First-principles data

Within r²SCAN+rVV10, the 180° domain wall on (110) in polar orthorhombic (Pca21) ZrO2 (with the tetragonal pattern kept and the polar layers shifted by half a cell) is found to have a ⟨d(Zr)⟩ in the domain interior of 2.160 angstrom, a d_mean(Zr) at the domain wall of 2.189 angstrom and a mean Zr bond length at the transition state for domain-wall motion of 2.205 angstrom.